cubic Ca4La3Sr (Im-3m, #229) by PET-OMAD-S (machine-learned potential) => formation energy 0.16 eV per atom
HfSe2 (P21/c) by r2SCAN (remark: doubtful: it includes the strain energy of another functional's geometry) => formation energy -1.39 eV per atom
tetragonal Ge2HfO8Zr (I-4, #82) by PBE => formation energy -2.53 eV per atom
monoclinic Ge2Ni3Pd2PtSi (Pm, #6) by r2SCAN (remark: doubtful: it includes the strain energy of another functional's geometry) => formation energy -0.45 eV per atom
ZrVC2 (P4/mmm) by PBE (remark: doubtful: it includes the strain energy of another functional's geometry) => formation energy -0.49 eV per atom
Cs2SnF6 (P-3m1) by LDA (remark: doubtful: it includes the strain energy of another functional's geometry) => formation energy -2.96 eV per atom
monoclinic Al3As2In5P2Sb4 (Cm, #8) by PET-OMat-S+D3(BJ) (machine-learned potential) => formation energy -0.12 eV per atom
trigonal CNTiW (P3m1, #156) by PET-MAD-S 1.6 (machine-learned potential) => formation energy -0.85 eV per atom
AgHgAsS3 (Cc) by PBEsol => formation energy -0.15 eV per atom
cubic Cd4Se3Te (Pm-3m, #221) by PET-OMat-S (machine-learned potential) => formation energy -0.41 eV per atom
hexagonal C2TiW (P-6m2, #187) by r2SCAN => formation energy -0.49 eV per atom
tetragonal Ca3CdO4 (P4/mmm, #123) by PBEsol => formation energy -2.56 eV per atom
orthorhombic AgCu5Sn2 (Amm2, #38) by PBEsol => formation energy 0.01 eV per atom
Sc2InAl2N5 (Cm) by PET-OMAD-S+D3(BJ) (machine-learned potential) => formation energy -1.37 eV per atom
cubic LaN4Y3 (Pm-3m, #221) by AM05 (remark: doubtful: it includes the strain energy of another functional's geometry) => formation energy -1.56 eV per atom
Bi3GaBr3 (Pm-3m) by PET-OMAD-S (machine-learned potential) => formation energy -0.24 eV per atom
tetragonal As2Ga4PSb (P-42m, #111) by LDA => formation energy -0.27 eV per atom
rhombohedral InO3V (R3c, #161) by PBEsol => formation energy -1.93 eV per atom
YPaO4 (I41/amd) by r2SCAN => formation energy -4.03 eV per atom
stishovite (SiO2) (P42/mnm) by PBEsol => formation energy -2.81 eV per atom; vs measured: formation enthalpy = -874.4 kJ/mol (stishovite, 298 K)
monoclinic MoReS4 (Pm, #6) by PBE+D3(BJ) => formation energy -0.72 eV per atom
Mg5Zn2Se7 (Immm) by PET-OMat-S (machine-learned potential) => formation energy -0.99 eV per atom
VSnSe4 (C2/m), sheet, 1 layer by LDA (remark: doubtful: it includes the strain energy of another functional's geometry) => formation energy -0.37 eV per atom
C14 Laves phase Cu3Mg2Si by PET-MAD-S 1.6 (machine-learned potential) => formation energy -0.25 eV per atom